- cerium gallate in Pnma: r2SCAN+U shifted to the HSE06 gap refractive index along the a axis at 589 nm 2.06, n (E ∥ b, λ = 589 nm) 2.06, n (E ∥ c, λ = 589 nm) 2.09
- Mg₂PdSn in Pmmn: r2SCAN imaginary part of the interband dielectric function at 3 eV 11, imaginary part of the interband dielectric function at 5 eV 5.4
- CeLaLi₂O₂Se₂ in P4mm: HSE06 theoretical minimum direct band gap 2.97 eV
- AlCa₅In₄ in P4/mmm: r2SCAN mean Bader atomic volume of calcium 15.5 Å^3, mean Bader atomic volume of indium 40.7 Å^3, mean Bader atomic volume of aluminum 37.5 Å^3
- F₆SbSn in Fm-3m: r2SCAN reflectance dip wavelength 670 nm, reflectance at the dip 0.0 %
- Ca₃Rh₃Zn₈ in Immm: r2SCAN E_form -0.39 eV atom⁻¹
- LiLa2Ni4Si3 in P-4m2: r2SCAN energy width ΔE of the hyperbolic window 0.00 eV, average interband ε₂ between 800 and 2500 nm 33
- Ca2InSn5 in Pbam: r2SCAN free-carrier plasma energy without interband screening 5.92 eV, minimum unscreened ħω_p over polarizations 5.76 eV, lowest plasmon excitation energy 12.82 eV, plasmonic quality factor −ε1/ε2 at 633 nm 1.4, αs (opaque sample) 18 %, VLT (10 nm film) 18 %
- caesium lithium molybdate in F-43m: r2SCAN C11 47.0 GPa, C12 31.4 GPa, C44 19.9 GPa
- FrIrGe in P4/nmm: r2SCAN+rVV10 theoretical band-gap energy 0.00 eV
- NiPd₃ in Cmcm: r2SCAN energy above the convex hull 32 meV/atom, atomisation energy per atom 4.23 eV atom⁻¹, D_calc 11.12 g cm⁻³
- B₂K₃LaO₆ in Pnnm: r2SCAN shifted to the HSE06 gap n∞ 1.63, high-frequency dielectric constant 2.66, index of refraction at 589 nm 1.65, optical anisotropy Δn in the long-wavelength limit 0.035, birefringence Δn at 589 nm 0.037, Abbe value 52